Computed values

Q: What does r2SCAN give for 2H-SiC (P63mc)?
A: The density is 3.223 g/cm³, the mean distance to the nearest neighbour is 1.882 Å, the lattice constant a is 3.074 Å, the lattice constant c is 5.047 Å and the mean distance from the C site to its 4 nearest neighbours is 1.886 Å.
As measured, it has a density of 3.2 g/cm³ (2H wurtzite, single crystal, X-ray density, X-ray diffraction) and a = 3.081, c = 5.039 Å (α, wurtzite).

Q: What does PBEsol give for ScInN2 (R-3m)?
A: The density is 6.582 g/cm³ and the mean distance to the nearest neighbour is 2.261 Å.

Task: estimate the r2SCAN result for CdMnSe2 (Pm).
Answer: density 5.000 g/cm³, mean distance to the nearest neighbour 2.566 Å, lattice constant a 7.324 Å, lattice constant b 4.259 Å, lattice constant c 7.344 Å and β of the conventional cell 109.4 °

Task: estimate the PBEsol result for In2Al2GaSb5 (C2).
Answer: density 5.162 g/cm³, mean distance to the nearest neighbour 2.685 Å, lattice constant a 14.01 Å, lattice constant b 6.283 Å, lattice constant c 9.911 Å and β of the conventional cell 134.8 °

Task: estimate the PBEsol result for Ni3O4 (Fd-3m) (+3% (001) biaxial strain).
Answer: density 6.110 g/cm³, mean distance to the nearest neighbour 1.898 Å, shortest distance from O to its first shell of neighbours 1.895 Å, longest distance from O to its first shell of neighbours 1.949 Å and strain normal to the (001) plane -4.217 %

Task: estimate the PBEsol result for TaVO5 (I4mm).
Answer: density 4.375 g/cm³, mean distance to the nearest neighbour 1.796 Å, lattice constant a 5.085 Å, lattice constant c 9.158 Å and mean distance from the V site to its 5 nearest neighbours 1.789 Å

Q: What does PBE give for vacancy-ordered double perovskite Cs2SnI6 (-1% (110) biaxial strain)?
A: The density is 4.413 g/cm³, the mean distance to the nearest neighbour is 3.199 Å, the shortest distance from I to its first shell of neighbours is 2.906 Å, the longest distance from I to its first shell of neighbours is 2.910 Å and the strain normal to the (110) plane is 0.764 %.

Task: estimate the r2SCAN result for Zn3Al5 (P2/m).
Answer: density 4.445 g/cm³, mean distance to the nearest neighbour 2.774 Å, lattice constant a 4.830 Å, lattice constant b 2.826 Å, lattice constant c 9.061 Å and β of the conventional cell 90.35 °